Calculated properties

r2SCAN predicts that KCu2SnF8 (P-1) has a formation energy from the elements of -2.28 eV/atom. r2SCAN gives Ca3Rh2As2 (Pbcm) a formation energy from the elements of -1.04 eV/atom. r2SCAN predicts that Y4NiPd3 (Pm) has a formation energy from the elements of -0.77 eV/atom. r2SCAN+rVV10 gives C$_{4}$H$_{4}$N$_{6}$ (Fdd2) a formation energy from the elements of 0.28 eV/atom. As measured, SiSe2 (phase not stated) has a formation enthalpy of -177.6 kJ/mol (single crystal, 298.15 K, fluorine combustion calorimetry). r2SCAN+rVV10 predicts that silicon diselenide (P2$_{1}$/c) has a formation energy from the elements of -0.50 eV/atom. r2SCAN predicts that Ni$_{4}$Pt$_{7}$Al (P$\bar{1}$) has a formation energy from the elements of -0.26 eV/atom. r2SCAN predicts that SrSnSi (C2/m) has a formation energy from the elements of -0.47 eV/atom. r2SCAN gives HfTi$_{2}$AlC (P4/mmm) a formation energy from the elements of -0.62 eV/atom. r2SCAN gives Pd$_{6}$Au$_{3}$Te (P2$_{1}$/m) a formation energy from the elements of -0.17 eV/atom. r2SCAN gives Ba$_{2}$TaOS$_{3}$ (Immm) a formation energy from the elements of -2.25 eV/atom. r2SCAN predicts that Co$_{2}$Pt$_{3}$ (I4/mmm) has a formation energy from the elements of -0.14 eV/atom. r2SCAN gives Ag$_{4}$Au$_{4}$In (I4/mmm) a formation energy from the elements of -0.09 eV/atom. r2SCAN predicts that TiNiIrAl (F$\bar{4}$3m) has a formation energy from the elements of -0.88 eV/atom. r2SCAN gives Na$_{3}$Ba(NO$_{3}$)$_{4}$ (R32) a formation energy from the elements of -1.06 eV/atom. r2SCAN predicts that zircon-type terbium vanadate has a formation energy from the elements of -3.31 eV/atom. r2SCAN predicts that Ta$_{6}$C$_{5}$ (P3$_{1}$12) has a formation energy from the elements of -0.72 eV/atom. r2SCAN predicts that La$_{2}$NiAg$_{2}$ (C2/m) has a formation energy from the elements of -0.26 eV/atom. r2SCAN gives Ba$_{3}$CaPb$_{2}$O$_{6}$ (P$\bar{3}$m1) a formation energy from the elements of -2.38 eV/atom. r2SCAN+rVV10 predicts that Cu$_{2}$MgI$_{4}$ (P$\bar{4}$2m) has a formation energy from the elements of -0.58 eV/atom. r2SCAN+rVV10 predicts that Be$_{2}$NpI$_{8}$ (C2/m) has a formation energy from the elements of -0.80 eV/atom. r2SCAN gives HfZr3Cu2 (P4mm) a formation energy from the elements of -0.14 eV/atom. r2SCAN predicts that VWCr$_{3}$ (Cmcm) has a formation energy from the elements of 0.07 eV/atom. r2SCAN predicts that AgZn$_{2}$Ga$_{4}$ (P1) has a formation energy from the elements of 0.08 eV/atom. r2SCAN gives La$_{2}$Cu$_{7}$Al (P$\bar{4}$m2) a formation energy from the elements of -0.17 eV/atom. r2SCAN predicts that Zr$_{4}$RhCu (P4/mmm) has a formation energy from the elements of -0.35 eV/atom. r2SCAN predicts that TiW$_{4}$Cr (C2/m) has a formation energy from the elements of 0.02 eV/atom. r2SCAN predicts that Ca$_{3}$Zn$_{7}$Ga$_{4}$ (C2/m) has a formation energy from the elements of -0.36 eV/atom. r2SCAN gives Li$_{4}$Pu$_{3}$HfS$_{8}$ (R$\bar{3}$m) a formation energy from the elements of -1.85 eV/atom. r2SCAN predicts that Ti$_{2}$NbFe$_{3}$ (P4/mmm) has a formation energy from the elements of -0.11 eV/atom. r2SCAN gives Sc$_{3}$Cu$_{2}$Ga$_{2}$ (Immm) a formation energy from the elements of -0.49 eV/atom. r2SCAN+rVV10 predicts that Ca$_{2}$MgBi$_{2}$ (P2$_{1}$/c) has a formation energy from the elements of -0.87 eV/atom. r2SCAN+U predicts that PbCrF$_{4}$ (I4/mcm) has a formation energy from the elements of -2.65 eV/atom.